With DFT (PBEsol), we obtain for orthorhombic EuI₂(001) [#61] (8.1 Å slab) an average nearest-neighbor distance ⟨dNN⟩ of 3.103 Å, a slab thickness d between the centres of the outermost atoms of 6.563 Å and a separation of the closest pair of atoms of 3.046 Å.
Calculations on a slab cut parallel to the (0001) plane of Ag3 In3 Mg1 (~11 Å thick, indexed on the ordered crystal's axes, outermost In replaced by Tl) with DFT (PBEsol) yield an average nearest-neighbor distance ⟨dNN⟩ of 2.872 Å, a vertical height h between the lowest and highest atoms of 9.573 Å and a substituent–host nearest-neighbor distance in the film of 3.055 Å.
Calculations on Al1 Fe5 Ti4(110) [#123] (6.2 Å slab) with DFT (r2SCAN) (remark: doubtful) yield an average nearest-neighbor distance ⟨dNN⟩ of 2.521 Å, a slab thickness d between the centres of the outermost atoms of 4.552 Å and a separation of the closest pair of atoms of 2.472 Å.
With DFT (r2SCAN), we obtain for Ca2 Zn3(100) [#71] (4.4 Å slab) an average nearest-neighbor distance ⟨dNN⟩ of 2.735 Å, a slab thickness d between the centres of the outermost atoms of 2.401 Å and a separation of the closest pair of atoms of 2.446 Å.
With r2SCAN+D3(BJ), we obtain for a 2D form of Fe1 Ta1 Te2 [#156] (2 layers thick) an average nearest-neighbor distance ⟨dNN⟩ of 2.545 Å, a vertical height h between the lowest and highest atoms of 10.41 Å and an average interlayer distance d of 6.844 Å.
With DFT (PBEsol), we obtain for Pb4 S1 Sn1 Te4(010) [#8] (6.9 Å slab) an average nearest-neighbor distance ⟨dNN⟩ of 2.861 Å, a slab thickness d between the centres of the outermost atoms of 4.470 Å and a separation of the closest pair of atoms of 2.546 Å.
Calculations on Ga1 Ni4 Ta1(010) [#12] (15.5 Å slab) with DFT (r2SCAN) yield an average nearest-neighbor distance ⟨dNN⟩ of 2.510 Å, a slab thickness d between the centres of the outermost atoms of 14.20 Å and a separation of the closest pair of atoms of 2.463 Å.
Calculations on a 2D form of As1 P3 [#8] (number of layers: 1) with r2SCAN+D3(BJ) yield an average nearest-neighbor distance ⟨dNN⟩ of 2.273 Å, a vertical height h between the lowest and highest atoms of 1.334 Å, a length of lattice vector a of 3.341 Å and a b-axis length of 5.786 Å.
With HSE06+D3, we obtain for a 2D form of Cd1 I6 Sn2 [#12] (number of layers: 1) an average nearest-neighbor distance ⟨dNN⟩ of 3.076 Å, a vertical height h between the lowest and highest atoms of 3.766 Å, a length of lattice vector a of 4.431 Å and a b-axis length of 23.20 Å.
Calculations on Al2 Rh2 Sr1(100) [#129] (8.6 Å slab) with DFT (r2SCAN) yield an average nearest-neighbor distance ⟨dNN⟩ of 2.573 Å, a slab thickness d between the centres of the outermost atoms of 6.720 Å and a separation of the closest pair of atoms of 2.387 Å.
Calculations on the (11-20) surface of Ge3C [R-3m] (3.6 Å film) with DFT (r2SCAN) yield an average nearest-neighbor distance ⟨dNN⟩ of 1.987 Å, a slab thickness d between the centres of the outermost atoms of 3.305 Å and a separation of the closest pair of atoms of 1.824 Å.
With DFT (r2SCAN), we obtain for Nb1 Pt3 Rh1(001) [#63] (3.9 Å slab) an average nearest-neighbor distance ⟨dNN⟩ of 2.582 Å, a slab thickness d between the centres of the outermost atoms of 2.007 Å and a separation of the closest pair of atoms of 2.512 Å.
With DFT (PBEsol), we obtain for a (010) film of MgTiAu4 (about 9 Å thick ({001} on the underlying tetragonal axes), with Ag for the outermost Au) an average nearest-neighbor distance ⟨dNN⟩ of 2.757 Å, a vertical height h between the lowest and highest atoms of 7.336 Å and a substituent–host nearest-neighbor distance in the film of 2.806 Å.
With DFT (r2SCAN), we obtain for Co1 Hf1 Ru1 Sc1(110) [#216] (6.7 Å slab) an average nearest-neighbor distance ⟨dNN⟩ of 2.656 Å, a slab thickness d between the centres of the outermost atoms of 4.692 Å and a separation of the closest pair of atoms of 2.566 Å.
Calculations on Ag2 Cu3(001) [#139] (8.7 Å slab) with DFT (r2SCAN) yield an average nearest-neighbor distance ⟨dNN⟩ of 2.556 Å, a slab thickness d between the centres of the outermost atoms of 6.557 Å and a separation of the closest pair of atoms of 2.472 Å.
Calculations on the (100) surface of Ti2MoAl3 [Cmmm] (4.1 Å film) with DFT (r2SCAN) yield an average nearest-neighbor distance ⟨dNN⟩ of 2.618 Å, a slab thickness d between the centres of the outermost atoms of 2.281 Å and a separation of the closest pair of atoms of 2.551 Å.
With DFT (PBEsol), we obtain for a slab cut parallel to the (110) plane of Cr3 V5 (~8 Å thick, outermost Cr replaced by Fe) an average nearest-neighbor distance ⟨dNN⟩ of 2.353 Å, a vertical height h between the lowest and highest atoms of 5.986 Å and a substituent–host nearest-neighbor distance in the film of 2.312 Å.
With DFT (r2SCAN), we obtain for Ag1 Cu6(110) [#71] (8.4 Å slab) an average nearest-neighbor distance ⟨dNN⟩ of 2.509 Å, a slab thickness d between the centres of the outermost atoms of 6.690 Å and a separation of the closest pair of atoms of 2.480 Å.
Calculations on the (11-20) surface of BiGaTeO6 [P312] (5.2 Å film) with hybrid DFT (HSE06) yield an average nearest-neighbor distance ⟨dNN⟩ of 1.882 Å, a slab thickness d between the centres of the outermost atoms of 4.555 Å and a separation of the closest pair of atoms of 1.812 Å.
Calculations on Mg1 Te3 Zn2(110) [#20] (11.8 Å slab) with hybrid DFT (HSE06) yield an average nearest-neighbor distance ⟨dNN⟩ of 2.644 Å, a slab thickness d between the centres of the outermost atoms of 10.98 Å and a separation of the closest pair of atoms of 2.540 Å.
Calculations on Hf1 N5 Ti2 Zr2(110) [#107] (4.4 Å slab) with DFT (PBEsol) yield an average nearest-neighbor distance ⟨dNN⟩ of 2.125 Å, a slab thickness d between the centres of the outermost atoms of 2.291 Å and a separation of the closest pair of atoms of 2.062 Å.
Calculations on La1 P1 Rh1(110) [#109] (5.8 Å slab) with DFT (r2SCAN) yield an average nearest-neighbor distance ⟨dNN⟩ of 2.521 Å, a slab thickness d between the centres of the outermost atoms of 4.138 Å and a separation of the closest pair of atoms of 2.282 Å.
With r2SCAN+D3(BJ), we obtain for a 2D form of Cl2 O1 Os1 [#71] (number of layers: 1) an average nearest-neighbor distance ⟨dNN⟩ of 2.117 Å, a vertical height h between the lowest and highest atoms of 3.185 Å, a length of lattice vector a of 3.569 Å and a b-axis length of 3.686 Å.
With DFT (r2SCAN), we obtain for Li1 N3(11-20) [#166] (4.9 Å slab) an average nearest-neighbor distance ⟨dNN⟩ of 1.390 Å, a slab thickness d between the centres of the outermost atoms of 3.325 Å and a separation of the closest pair of atoms of 1.174 Å.